First-principles data

* InAl3P4 (space group P-43m), Cr on Al's site, an ordered alloy: r2SCAN meta-GGA shortest Cr–P separation, defect charge -2 2.43 angstrom, Cr off-site displacement, q = -2 0.01 angstrom